amorphous Ga-Zn oxide (Ga:Zn = 1:1), mean spectrum of 8 random O atoms, defect-free, quenched sample 3, 1 eV broadening, energy scale calibrated to ZnO's measured peak by r2SCAN with a full core hole (remark: such values missed their lab check; a learned potential made the glass) -> onset of the O K-edge absorption (where the cross-section reaches 0.25 Mb) 532.50 eV, centroid of the O K-edge absorption (over 528 to 548 eV) 538.72 eV, peak energy of the O K-edge absorption (the only peak) 537.7 eV
hydroxylated (-111) facet of m-HfO2 bearing 2.3 terminal and 2.3 bridging OH groups plus 2.3 adsorbed H2O per nm², Si atom (in Cl3Si; bonded to 3 Cl, and to 2 O of the surface) of reacted SiCl4 (split into Cl3Si (on Hf and O) and Cl (with no bond to the surface)), at a coverage of 0.76/nm² by HSE06 ΔSCF on r2SCAN+rVV10 geometries (remark: its lab check passed, but had no case like this; other products may be lower) -> core-level Si 2p3/2 binding energy (from the vacuum level of the adsorbate-free surface, calibrated to one measured line) 107.53 eV